[DFT (r2SCAN)] half-Heusler NiYSb, (100) slab, terminated by half a layer of Ni, with YSb beneath: outer atoms move out from slab middle (Ni) = -0.48 Å
[DFT (r2SCAN)] Al₅GaCo₆ in Cmmm, (001) slab, terminated by half a layer of GaAl₂, with 3 Co beneath: outer atoms move out from slab middle (Ga) = -0.06 Å, outer atoms move out from slab middle (Al) = -0.11 Å
[DFT (r2SCAN)] lithium orthoplumbate (Li₄PbO₄) in Cmcm, (112) slab, Li-terminated, with 2 O beneath: outer atoms move out from slab middle (Li) = 0.35 Å
[DFT (r2SCAN)] GaTiCo₂ in Fm3̄m, (110) slab, GaTiCo2-terminated, with GaTiCo2 beneath: outer atoms move out from slab middle (Co) = -0.07 Å, outer atoms move out from slab middle (Ga) = 0.06 Å, outer atoms move out from slab middle (Ti) = -0.05 Å
[r²SCAN+rVV10] BiTeSe in C2/m, (101̄) slab, Te-terminated, with Bi beneath: outer atoms move out from slab middle (Te) = -0.43 Å
[DFT (r2SCAN)] CsCl-type RuZr, (110) slab, RuZr-terminated, with RuZr beneath: outer atoms move out from slab middle (Zr) = 0.04 Å, outer atoms move out from slab middle (Ru) = -0.20 Å
[DFT (r2SCAN)] Ti2S3 in C2/m, (010) surface, ending in TiS2 over Ti2S2: outer atoms move out from slab middle (S) = 0.08 Å, outer atoms move out from slab middle (Ti) = -0.53 Å
[DFT (r2SCAN)] MoSmO₄F in P2₁/c, (001) slab, O-terminated, with F (out of OF), O (out of OF) and Mo beneath: outer atoms move out from slab middle (O) = 0.05 Å
[DFT (r2SCAN)] cubic barium zirconium oxide in Pm3̄m, (210) slab, terminated by half a layer of BaO, with ZrO₂ beneath: outer atoms move out from slab middle (Ba) = -0.28 Å, outer atoms move out from slab middle (O) = -0.23 Å
[DFT (r2SCAN)] alpha-cristobalite gallium(III) phosphate, (001) slab, terminated by half a layer of Ga, with O beneath: outer atoms move out from slab middle (Ga) = -1.08 Å
[DFT (r2SCAN)] zinc orthosilicate (Zn₂SiO₄) in R3̄, (112̄0) slab, terminated by half a layer of O, with 2 O and Zn₂Si beneath: outer atoms move out from slab middle (O) = -0.06 Å
[DFT (r2SCAN)] ScTa4C5 in R-3m, (0001) surface, ending in half a plane of Sc over C: outer atoms move out from slab middle (Sc) = -0.23 Å
[DFT (r2SCAN)] ZrNiSi in Pnma, (001) surface, ending in Ni over Si: outer atoms move out from slab middle (Ni) = -0.32 Å
[DFT (r2SCAN)] vanadyl arsenate (VO(AsO₄)) in Pnma, (100) slab, O-terminated, with O₂As beneath: outer atoms move out from slab middle (O) = 0.32 Å
[DFT (r2SCAN)] La2NbO5 in I4/m, (101) surface, ending in O over La: outer atoms move out from slab middle (O) = 0.08 Å
[DFT (r2SCAN)] YAu3Si2 in C2/m, (001) surface, ending in Au over Au and Si: outer atoms move out from slab middle (Au) = -0.06 Å